Simulation summary

Task: estimate the r2SCAN on r2SCAN+rVV10 geometries result for a surface O atom (bonded to H and Hf, and to Zr of the adsorbate; accepting an H bond from O, donating an H bond to O; 0.2 Å below the adsorbate-free surface's top heavy atom) beside reacted Zr(NMe2)4 (turned into C8H26N4Zr (with H2 from the slab, on O)) on hydroxylated monoclinic HfO2(-111), with 2.3 terminal OH, 2.3 bridging OH and 2.3 H2O per nm² (coverage 0.76 per nm²) (remark: other products may be lower).
Answer: initial-state Bader charge of O (no core hole) -1.36 e and net Bader charge of the core-ionized oxygen atom, core-hole charge included -0.82 e